Q: What does r2SCAN+U give for SrCaFe(PO$_{4}$)$_{2}$ (space group P$\bar{1}$)?
A: The ρ is 3.76 g/cm3 and the formation energy with respect to competing phases is 15 meV/atom.

Task: estimate the r2SCAN result for GaTiPN4 (space group I-4).
Answer: ρ 4.08 g/cm3, formation energy with respect to competing phases 108 meV/atom and cohesive energy 5.16 eV per atom

Task: estimate the r2SCAN result for Tl2MoSe4 (space group C2).
Answer: ρ 7.14 g/cm3, formation energy with respect to competing phases 20 meV/atom and cohesive energy 3.36 eV per atom

Task: estimate the r2SCAN result for Ga$_{7}$Ge$_{2}$ (space group Pmna).
Answer: ρ 5.81 g/cm3, formation energy with respect to competing phases 44 meV/atom, cohesive energy 3.03 eV per atom and DOS(E$_{F}$) 0.19 per eV per atom

Q: What does r2SCAN+rVV10 give for NbAl2C3 (space group R3m)?
A: The ρ is 4.49 g/cm3, the formation energy with respect to competing phases is 96 meV/atom, the cohesive energy is 6.49 eV per atom and the DOS(E$_{F}$) is 0.14 per eV per atom.

Task: estimate the r2SCAN+rVV10 result for Mg$_{5}$CrAs$_{4}$ (space group P2$_{1}$/m).
Answer: ρ 3.54 g/cm3, formation energy with respect to competing phases 171 meV/atom, cohesive energy 3.04 eV per atom and DOS(E$_{F}$) 0.14 per eV per atom

Task: estimate the r2SCAN+rVV10 result for Ag$_{4}$WTe$_{4}$ (space group P$\bar{1}$).
Answer: ρ 8.57 g/cm3, formation energy with respect to competing phases 28 meV/atom, cohesive energy 3.52 eV per atom and DOS(E$_{F}$) 0.19 per eV per atom

Q: What does r2SCAN give for CsFeSiO4 (space group C2)?
A: The ρ is 3.82 g/cm3, the formation energy with respect to competing phases is 55 meV/atom and the cohesive energy is 5.39 eV per atom.

Task: estimate the r2SCAN result for Sc$_{2}$ZrO$_{5}$ (space group Cc).
Answer: ρ 4.36 g/cm3, formation energy with respect to competing phases 59 meV/atom and cohesive energy 7.25 eV per atom

Q: What does r2SCAN+U give for Zn$_{3}$Co$_{2}$MnO$_{6}$ (space group Pm)?
A: The ρ is 5.33 g/cm3 and the formation energy with respect to competing phases is 20 meV/atom.

Q: What does r2SCAN give for ZrTa2O6(O2) (space group F222)?
A: The ρ is 6.84 g/cm3, the formation energy with respect to competing phases is 167 meV/atom and the cohesive energy is 6.85 eV per atom.

Q: What does r2SCAN give for Hf$_{3}$MoN$_{6}$ (space group Ia$\bar{3}$)?
A: The ρ is 9.76 g/cm3, the formation energy with respect to competing phases is 84 meV/atom and the cohesive energy is 6.70 eV per atom.

Q: What does r2SCAN give for MgMnGe (space group P4/nmm)?
A: The ρ is 4.80 g/cm3, the formation energy with respect to competing phases is -37 meV/atom, the cohesive energy is 3.24 eV per atom and the DOS(E$_{F}$) is 0.29 per eV per atom.

Task: estimate the r2SCAN+rVV10 result for Hg$_{3}$BeS$_{4}$ (space group R$\bar{3}$).
Answer: ρ 7.57 g/cm3, formation energy with respect to competing phases 124 meV/atom, cohesive energy 2.67 eV per atom and DOS(E$_{F}$) 0.00 per eV per atom

Q: What does r2SCAN+rVV10 give for Hg$_{3}$Cd$_{2}$Te$_{5}$ (space group I$\bar{4}$m2)?
A: The ρ is 7.01 g/cm3, the formation energy with respect to competing phases is 3 meV/atom and the cohesive energy is 2.04 eV per atom.

Q: What does r2SCAN+rVV10 give for AgSi$_{3}$As$_{5}$ (space group C222$_{1}$)?
A: The ρ is 4.79 g/cm3, the formation energy with respect to competing phases is 142 meV/atom and the cohesive energy is 3.61 eV per atom.